Simulation summary

Calculations on a 2D slab of tantalum tungsten selenide TaWSe4 (uniaxial ΔL/L_0 = +2% along the in-plane direction orthogonal to a shortest lattice vector) with DFT (PBE) yield an E_vac − E_F of 5.32 eV.
Calculations on a sheet of PdTaNbS6 (+3% biaxial strain in its plane) with DFT (PBE) yield an E_vac − E_F of 5.60 eV.